Calculated properties

Q: What does rev-vdW-DF2 give for the reaction N2O* → NO* + N* on Rh(111) precovered with 1.9 (Cp) per nm² (1.57 nm² cell) (remark: not checked against measurements)?
A: The ΔE_r (each adsorbed species calculated separately) is -1.84 eV.

Task: estimate the HSE06-D3(BJ) on r²SCAN+rVV10 geometries result for one Se atom on free-standing graphene with a divacancy whose 4 rim atoms each carry one H (remark: r2SCAN+rVV10 missed the one such barrier measured; partly strain, at r2SCAN+rVV10's lattice constant).
Answer: ΔE from the free atom to the saddle point for through-sheet diffusion 1.06 eV

Task: estimate the harmonic transition-state theory on optB88-vdW//rev-vdW-DF2 result for the reaction Ru(C6H6)(chd)* → Ru(C6H6)* + chd* on Ru(10-15) precovered with 1.2 chd per nm² (1.69 nm² cell, chd: 1,3-cyclohexadiene) (remark: the same calculation in rev-vdW-DF2 missed its lab check on clean surfaces' barriers; DFT didn't follow the whole path; may be too fast, as any rise to the separated fragments isn't counted).
Answer: log10 of the unblocked reaction probability per gas-surface encounter at 300 °C (no blocking by the layer) 0.0

Task: estimate the PBEsol (partly with r²SCAN force constants) + T-matrix and Boltzmann transport result for Cd on C's site in 4H-SiC in P63mc (4H polytype, hexagonal (h) C site, neutral, 2 unpaired electrons, 1e20 defects/cm³, averaged over directions) (remark: the same calculation in r2SCAN missed its lab check; leaves out scattering by the defect's spin or reorientation; from a small supercell, whose images affect the defect strongly).
Answer: κ_L (300 K, boundary MFP 20 nm) 22.1 W m-1 K-1, κ_L (300 K, boundary MFP 100 nm) 42.9 W m-1 K-1 and κ_L (300 K, boundary MFP 1000 nm) 65.7 W m-1 K-1

Task: estimate the ωB97M-V/SMD//B3LYP-D4 result for the aqueous cleavage of the Zr-N bond of Zr(OH)3-NHZr(OH)3 (a cluster model of the oxidised surface of a nitride of Zr) by HF with H3O⁺ (3 further explicit waters, etchant at 1 mol/L, its parts already together, a path on which the metal first binds the new group) (remark: this method missed its lab check; the metal has fewer neighbors than in many solids, so may react far more easily than its film; the metal may hold too few waters; ωB97M-V's barriers on metals are below measured ones; forms with a further bridge, which can be much lower, were left out).
Answer: gas-phase electronic energy term in the Gibbs free energy barrier ΔG‡ at 25 °C 87.1 kJ/mol, continuum solvation term of the activation Gibbs energy ΔG‡ at 25 °C -33.1 kJ/mol, ΔZPVE term in ΔG‡ (25 °C) -2.7 kJ/mol, ΔH_therm contribution to ΔG‡(25 °C) -0.4 kJ/mol and entropic contribution (−TΔS‡) to the Gibbs free energy of activation at 25 °C 0.8 kJ/mol

Task: estimate the rev-vdW-DF2 result for an ordered monolayer of the carboxylic acid C13H23F3O2 (R-COOH → RCOO* + H*, R = 12,12,12-trifluorododecyl, H* on a surface anion) on clean rutile TiO₂(110) slab (3.92 molecules/nm², 3 per cell) (remark: not checked against measurements; sensitive to the slab's thickness; not every molecule is bonded to the surface; protons moved, so the layer isn't quite the equation's product).
Answer: monolayer formation energy per molecule from the uncoated substrate and the vapor (negative values favorable) -2.38 eV and reaction energy per unit area relative to the uncoated surface and gas-phase molecules (negative = favorable) -9.3 eV/nm²

Q: What does r2SCAN give for the Hf-vacancy pair (Hf_Si–V_O) in α-quartz SiO₂ (in the q = +2 charge state) (remark: such values missed their lab check; an unsure alignment)?
A: The initial-state O 1s core-level binding energy shift relative to the pristine crystal for an atom 3.1 Å from the defect center is 1.75 eV, the initial-state Si 2p core-level binding energy shift relative to the pristine crystal for an atom 3.5 Å from the defect center is 1.25 eV, the initial-state Si 2p core-level binding energy shift relative to the pristine crystal for an atom 3.9 Å from the defect center is 1.30 eV, the initial-state Si 2p core-level binding energy shift relative to the pristine crystal for an atom 4.3 Å from the defect center is 1.35 eV, the initial-state O 1s core-level binding energy shift relative to the pristine crystal for an atom 4.5 Å from the defect center is 2.30 eV and the initial-state Si 2p core-level binding energy shift relative to the pristine crystal for an atom 4.6 Å from the defect center is 1.25 eV.

Task: estimate the PBEsol result for wurtzite GaN with Zn on 8.33% of the cation sites and Hf on 8.33% of the cation sites ((0001) film at +2% biaxial strain, one quasi-random Ga40Zn4Hf4N48 cell) (remark: the same calculation in r2SCAN+rVV10 missed its lab check).
Answer: optical dielectric constant normal to the c-axis 6.35 and ε_∞ parallel to c 6.52